Calculations on Ni substituting for Mo at the coincidence interface of tetragonal MoSi2(110) with Ti-terminated TiN(111) (one solute atom per 0.71 nm², matched at 4:9 surface cells, rotated by 0.1°, TiN strained by 0.9% and 0.6%) with DFT-PBEsol (remark: not checked against measurements; an idealized interface, with no sites tried inside the TiN) yield an impurity segregation energy at the most favourable site with respect to a substitutional lattice site in bulk MoSi<sub>2</sub> (negative = exothermic) of -2.13 eV.